Task: estimate the r²SCAN result for heavily S-doped In₂O₃ (Ia-3) with 1.04% substitution on the O sublattice (4.8×10²⁰ cm⁻³) (periodic neutral impurities, r2SCAN lattice of the undoped host, spin-orbit coupling neglected) (remark: the same calculation in HSE06 missed its lab check; other states lie between the host-like edges).
Answer: calculated doping-induced band gap change between the host-like band edges 0.051 eV

Q: What does HSE06 on r2SCAN geometries give for As-substituted InP (F-43m, P-site dopant fraction 6.25%, dopant concentration 1.2×10²¹ cm⁻³) (neutral dopants in a periodic supercell, lattice constants fixed at the undoped r2SCAN+rVV10 values, without SOC) (remark: this method missed its lab check)?
A: The calculated doping-induced band gap change between the host-like band edges is -0.032 eV.

Q: What does HSE06 on r2SCAN+rVV10 geometries give for HfS₂ in space group P-3m1 doped to 1.7×10²¹ cm⁻³ with Cl on the S sublattice (5.56% of sites) (bulk layered material, ordered neutral dopants, lattice constants fixed at pristine r2SCAN+rVV10 values, SOC neglected) (remark: this method missed its lab check)?
A: The calculated doping-induced band gap change between the host-like band edges is 0.089 eV.

Q: What does r²SCAN give for Se-doped cubic BN (F-43m) with 3.12% of the N sites substituted (2.7×10²¹ cm⁻³) (periodic neutral impurities, r2SCAN lattice of the undoped host, spin-orbit coupling neglected) (remark: the same calculation in HSE06 missed its lab check)?
A: The calculated doping-induced band gap change between the host-like band edges is -0.377 eV.

Q: What does LAK on r2SCAN geometries give for MgZnO₂ in space group Pmc2₁ with 3.12% In substitution on the Mg sublattice, 6.6×10²⁰ cm⁻³ (non-SOC calculation, ordered alloy host at its undoped r2SCAN lattice constants, periodic neutral impurity array) (remark: the same calculation in HSE06 missed its lab check)?
A: The calculated doping-induced band gap change between the host-like band edges is -0.156 eV.

Q: What does r²SCAN give for B-doped InGaZnO₄ (R3m, 6.25% of Zn sites, 7.7×10²⁰ cm⁻³) (crystalline, separate Ga and Zn layers, periodic dopants (q = 0, site sym. m), undoped r2SCAN cell, w/o SOC) (remark: the same calculation in HSE06 missed its lab check; another form is close in energy, and other methods may prefer it)?
A: The calculated doping-induced band gap change between the host-like band edges is -0.016 eV.

Q: What does r²SCAN give for heavily cadmium-doped GaAlAs₂ (P-4m2) with 12.5% aluminum-site substitution (1.4×10²¹ cm⁻³) (non-SOC calculation, ordered alloy host at its undoped r2SCAN lattice constants, periodic neutral impurity array) (remark: the same calculation in HSE06 missed its lab check)?
A: The calculated doping-induced band gap change between the host-like band edges is -0.121 eV.

Task: estimate the TASK on r2SCAN geometries result for C-doped cubic BN (F-43m) with 1.56% of the N sites substituted (1.3×10²¹ cm⁻³) (periodic doping, neutral charge state, lattice vectors held at pristine r2SCAN values, 3m symmetry at the dopant, SOC off) (remark: not checked against measurements; another form is close in energy, and other methods may prefer it; other states lie between the host-like edges).
Answer: calculated doping-induced band gap change between the host-like band edges -0.070 eV

Q: What does r2SCAN on r2SCAN+rVV10 geometries give for Hf-substituted 2H-MoS₂ (P63/mmc, 4.17% of Mo replaced, N_Hf = 7.7×10²⁰ cm⁻³) (bulk layered material, ordered neutral dopants, lattice constants fixed at pristine r2SCAN+rVV10 values, SOC neglected) (remark: not checked against measurements; its carriers just fill a band of the ordered array, and might be free in a random alloy)?
A: The calculated doping-induced band gap change between the host-like band edges is -0.075 eV.

Task: estimate the r²SCAN result for S-substituted GaAlAs₂ (P-4m2, 3.12% of As atoms replaced, dopant density 6.8×10²⁰ cm⁻³) (non-SOC calculation, ordered alloy host at its undoped r2SCAN lattice constants, periodic neutral impurity array) (remark: the same calculation in HSE06 missed its lab check).
Answer: calculated doping-induced band gap change between the host-like band edges -0.007 eV

Task: estimate the TASK on r2SCAN geometries result for CdTe (F-43m) with Li on 6.25% of the Cd sites (9.0×10²⁰ cm⁻³) (periodic array of neutral dopants, at the undoped r2SCAN+rVV10 lattice, no spin-orbit coupling) (remark: the same calculation in HSE06 missed its lab check).
Answer: calculated doping-induced band gap change between the host-like band edges 0.152 eV

Task: estimate the TASK on r2SCAN geometries result for lanthanum-doped P6₃mc ZnO with 1.39% substitution on the zinc sublattice (5.9×10²⁰ dopant atoms/cm³) (periodic neutral impurities, r2SCAN lattice of the undoped host, spin-orbit coupling neglected) (remark: the same calculation in HSE06 missed its lab check).
Answer: calculated doping-induced band gap change between the host-like band edges 0.010 eV

Task: estimate the TASK on r2SCAN geometries result for SiGe (F-43m) with O on 3.12% of the Ge sites (7.3×10²⁰ cm⁻³) (ordered alloy, periodic array of neutral dopants, at the undoped r2SCAN lattice, site symmetry mm2, no spin-orbit coupling) (remark: not checked against measurements; other states lie between the host-like edges).
Answer: calculated doping-induced band gap change between the host-like band edges 0.088 eV

Q: What does HSE06 on r2SCAN geometries give for MgZnO2 (Pmc21) with Si on 6.25% of the Mg sites (1.3×10²¹ cm⁻³) (ordered alloy, periodic array of neutral dopants, at the undoped r2SCAN lattice, no spin-orbit coupling) (remark: this method missed its lab check)?
A: The calculated doping-induced band gap change between the host-like band edges is -0.357 eV.

Task: estimate the LAK on r2SCAN geometries result for InGaZnO4 (R3m) with W on 4% of the Ga sites (4.9×10²⁰ cm⁻³) (crystal with Ga and Zn in separate layers, periodic array of neutral dopants, at the undoped r2SCAN lattice, site symmetry 3m, no spin-orbit coupling) (remark: the same calculation in HSE06 missed its lab check; another form is close in energy, and other methods may prefer it).
Answer: calculated doping-induced band gap change between the host-like band edges 0.025 eV

Task: estimate the TASK on r2SCAN geometries result for Zn2SnO4 (P4122) with W on 3.12% of the Zn sites (7.7×10²⁰ cm⁻³) (periodic array of neutral dopants, site beside 6 O, at the undoped r2SCAN lattice, site symmetry 2, no spin-orbit coupling) (remark: the same calculation in HSE06 missed its lab check).
Answer: calculated doping-induced band gap change between the host-like band edges -0.012 eV